Calculated properties

Compound	System	Theory	Remark	Effective correlation energy U (charge -1) [eV]
O interstitial near the amorphous ZrO<sub>2</sub>/amorphous Al<sub>2</sub>O<sub>3</sub> interface	within the a-Al<sub>2</sub>O<sub>3</sub> film, 1.5 Å away from interface no. 1, (1 Al, 3 Zr)-coordinated at net charge +2, (3 Al, 1 Zr)-coordinated at net charge -2	HISS	one site in one model; includes a wider rearrangement of the stack; not converged with the cell's size; the same calculation in HSE06 missed its lab check	-2.00